DFT results

When W3Ru2Ni [P4/mmm] is calculated with PET-OMat-S (machine-learned potential) (remark: without LO-TO splitting), the highest zone-center phonon frequency is 207 cm⁻¹.
We ran MACE-MPA-0 (machine-learned potential) on tetragonal Li₂Cu₂O₃ [I4₁/amd, No. 141] (remark: without LO-TO splitting) and found that its highest zone-center phonon frequency is 673 cm⁻¹.
We ran PET-OMAD-S (machine-learned potential) on tetragonal Ta₄V₅ [I4/mmm, No. 139] (remark: without LO-TO splitting) and found that its highest zone-center phonon frequency is 251 cm⁻¹.
When tetragonal MgPbHg₂Te₄ [I4̄2m, No. 121] is calculated with r2SCAN meta-GGA (remark: without LO-TO splitting), the highest zone-center phonon frequency is 244 cm⁻¹.
We ran GFN1-xTB (tight binding) on monoclinic Mo₃Se₃S₂Te [Cm, No. 8] (remark: doubtful: it relaxed to a cell whose proportions differ from the given one's by over 8%; without LO-TO splitting) and found that its highest zone-center phonon frequency is 348 cm⁻¹.
We ran DFT (PBEsol) on orthorhombic MnRhGa [Pnma, No. 62] (remark: not the ground state; without LO-TO splitting) and found that its highest zone-center phonon frequency is 285 cm⁻¹.
We ran MACE-MPA-0 (machine-learned potential) on orthorhombic Co₂NiAgAl₄ [Pmm2, No. 25] (remark: without LO-TO splitting) and found that its highest zone-center phonon frequency is 368 cm⁻¹.
When rhombohedral Mg₅Be₂Se₃Te₄ [R3m, No. 160] is calculated with PET-OMat-S+D3(BJ) (machine-learned potential) (remark: without LO-TO splitting), the highest zone-center phonon frequency is 516 cm⁻¹.
When orthorhombic NiCoSn₈ [C222, No. 21] is calculated with PET-OMat-S (machine-learned potential) (remark: without LO-TO splitting), the highest zone-center phonon frequency is 180 cm⁻¹.
When Ni5B2 [Cmmm] is calculated with SevenNet-0 (machine-learned potential) (remark: without LO-TO splitting), the highest zone-center phonon frequency is 566 cm⁻¹.
When orthorhombic Ta₅C₆ [Cmmm, No. 65] is calculated with PET-MAD-S 1.6 (machine-learned potential) (remark: without LO-TO splitting), the highest zone-center phonon frequency is 923 cm⁻¹.
When trigonal Co₄Pd₃Ni₃ [P3m1, No. 156] is calculated with SevenNet-l3i5 (machine-learned potential) (remark: without LO-TO splitting), the highest zone-center phonon frequency is 345 cm⁻¹.
We ran PET-MAD-S 1.6 (machine-learned potential) on rhombohedral ordered Zn₀.₅Hg₀.₅S₀.₇₅Te₀.₂₅ [R3m, No. 160] (remark: without LO-TO splitting) and found that its highest zone-center phonon frequency is 314 cm⁻¹.
We ran DFT (PBEsol) on rhombohedral ordered Cs₀.₅Rb₀.₅BrF₂ [R3̄m, No. 166] (remark: without LO-TO splitting) and found that its highest zone-center phonon frequency is 466 cm⁻¹.
We ran PET-OMat-S (machine-learned potential) on Y6P3As2Bi [C2/m] (remark: without LO-TO splitting) and found that its highest zone-center phonon frequency is 281 cm⁻¹.
When monoclinic C₁₀H₆Al₂F₄N₄ [C2/m, No. 12] is calculated with rVV10 (remark: without LO-TO splitting), the highest zone-center phonon frequency is 3341 cm⁻¹.